compound; symmetry; theory; result; measured
ordered Ga0.25Sc0.75N; #123; PBE; "density 4.837 g/cm^3; average nearest-neighbor distance 2.193 Å; cell parameter a 3.169 Å; lattice parameter c 8.909 Å; mean bond length between the Ga site and its 6 nearest neighbours 2.222 Å"; -
calomel (HgCl); -; r2SCAN+D3(BJ); "density 7.192 g/cm^3; average nearest-neighbor distance 2.458 Å; lattice parameter c 11.04 Å; average Cl-site bond length (first coordination sphere) 2.458 Å"; density 7.16 g/cm³ (calomel), a = 4.45, c = 10.89 Å (calomel, tetragonal)
hexagonal CdTe; -; PBE; "density 5.492 g/cm^3; average nearest-neighbor distance 2.866 Å; cell parameter a 4.676 Å; lattice parameter c 7.665 Å; mean bond length between the Te site and its 4 nearest neighbours 2.867 Å"; density 5.9 g/cm³ (wurtzite, 300 K), a = 4.57, c = 7.47 Å (hexagonal)
Ga2NP; #187; r2SCAN+D3(BJ); "density 3.838 g/cm^3; average nearest-neighbor distance 2.073 Å; cell parameter a 3.591 Å; lattice parameter c 7.145 Å; mean bond length between the Ga site and its 3 nearest neighbours 2.073 Å"; -
ordered Zr0.5Hf0.5Fe2; #216; PBEsol; "density 9.997 g/cm^3; average nearest-neighbor distance 2.575 Å; cell parameter a 6.894 Å; mean bond length between the Zr site and its 16 nearest neighbours 2.890 Å"; -
TaWN2; #164; PBE; "density 15.44 g/cm^3; average nearest-neighbor distance 2.210 Å; cell parameter a 2.887 Å; lattice parameter c 5.853 Å; mean bond length between the W site and its 6 nearest neighbours 2.203 Å"; -
Hf6C5N; #164; r²SCAN; "density 12.88 g/cm^3; average nearest-neighbor distance 2.282 Å; cell parameter a 3.267 Å; mean bond length between the Hf site and its 6 nearest neighbours 2.309 Å"; -
HfMo2Se6; #164; rev-vdW-DF2; "density 7.279 g/cm^3; average nearest-neighbor distance 2.594 Å; cell parameter a 3.471 Å; lattice parameter c 18.45 Å; mean bond length between the Mo site and its 6 nearest neighbours 2.577 Å"; -
CdCu4O5; #119; r²SCAN; "density 6.146 g/cm^3; average nearest-neighbor distance 1.967 Å; cell parameter a 3.331 Å; lattice parameter c 21.74 Å; mean bond length between the Cu site and its 4 nearest neighbours 1.944 Å"; -
Ti2NbCN2; Imm2; PBEsol; "density 6.378 g/cm^3; average nearest-neighbor distance 2.114 Å; cell parameter a 3.039 Å; b lattice parameter 4.284 Å; lattice parameter c 9.145 Å; mean bond length between the Ti site and its 6 nearest neighbours 2.138 Å"; -
Ba2YAg3O6; #123; PBEsol; "density 6.470 g/cm^3; average nearest-neighbor distance 2.206 Å; cell parameter a 4.039 Å; lattice parameter c 12.32 Å; mean bond length between the Y site and its 8 nearest neighbours 2.452 Å"; -
Ta5W3C8; #166; PBEsol; "density 15.11 g/cm^3; average nearest-neighbor distance 2.196 Å; cell parameter a 3.114 Å; lattice parameter c 60.95 Å; mean bond length between the W site and its 6 nearest neighbours 2.185 Å"; -
cubic CaVO3; -; PBE; "density 4.220 g/cm^3; average nearest-neighbor distance 2.055 Å; cell parameter a 3.796 Å; mean bond length between the V site and its 6 nearest neighbours 1.898 Å"; "a = 3.76 Å (cubic perovskite); CaVO3 (perovskite type, Pnma): density 4.291 g/cm³ (X-ray cell volume)"
WReO6; #123; PBE; "density 6.972 g/cm^3; average nearest-neighbor distance 1.900 Å; cell parameter a 3.813 Å; lattice parameter c 7.634 Å; mean bond length between the Re site and its 5 nearest neighbours 1.899 Å"; -
Ba3Ge2; #96; PBEsol; "density 5.566 g/cm^3; average nearest-neighbor distance 3.058 Å; cell parameter a 6.249 Å; lattice parameter c 17.03 Å; average Ge-site bond length (first coordination sphere) 2.595 Å"; -
CdPtAs2; #160; PBE; "density 7.546 g/cm^3; average nearest-neighbor distance 2.466 Å; cell parameter a 4.190 Å; lattice parameter c 19.86 Å; mean bond length between the Cd site and its 4 nearest neighbours 2.664 Å"; -
Al2RuFeO6; #12; PBE; "density 4.208 g/cm^3; average nearest-neighbor distance 1.872 Å; cell parameter a 5.824 Å; b lattice parameter 5.106 Å; lattice parameter c 8.161 Å; angle β between the conventional lattice vectors a and c 93.47 degrees"; -
CsPbBr3; #38; LDA; "density 5.178 g/cm^3; average nearest-neighbor distance 3.055 Å; cell parameter a 5.910 Å; b lattice parameter 11.22 Å; lattice parameter c 11.22 Å; smallest separation between any lead atom and another atom 2.919 Å"; CsPbBr3 (orthorhombic, Pnma): density 4.87 g/cm³ (300 K)
MoPC; #25; PBE; "density 6.120 g/cm^3; average nearest-neighbor distance 1.849 Å; cell parameter a 2.815 Å; b lattice parameter 5.244 Å; lattice parameter c 5.108 Å; mean bond length between the Mo site and its 2 nearest neighbours 2.234 Å"; -
ZrGe2SiO8; #35; PBEsol; "density 5.513 g/cm^3; average nearest-neighbor distance 1.854 Å; cell parameter a 6.262 Å; b lattice parameter 6.418 Å; lattice parameter c 5.883 Å; mean bond length between the Zr site and its 6 nearest neighbours 2.051 Å"; -
Ga6S7; #11; PBEsol; "density 4.455 g/cm^3; average nearest-neighbor distance 2.403 Å; cell parameter a 8.430 Å; b lattice parameter 3.630 Å; lattice parameter c 15.94 Å; angle β between the conventional lattice vectors a and c 100.7 degrees"; -
Ti2PdAg; #25; PBEsol; "density 8.241 g/cm^3; average nearest-neighbor distance 2.746 Å; cell parameter a 2.746 Å; b lattice parameter 4.626 Å; lattice parameter c 4.918 Å; mean bond length between the Ag site and its 12 nearest neighbours 2.805 Å"; -
Bi2TiAlO6; #225; PBEsol; "density 8.610 g/cm^3; average nearest-neighbor distance 2.062 Å; cell parameter a 7.687 Å; mean bond length between the Bi site and its 12 nearest neighbours 2.718 Å"; -
AuSbTe2; #156; PBEsol; "density 7.034 g/cm^3; average nearest-neighbor distance 2.770 Å; cell parameter a 4.893 Å; lattice parameter c 6.535 Å; mean bond length between the Te site and its 4 nearest neighbours 2.844 Å"; -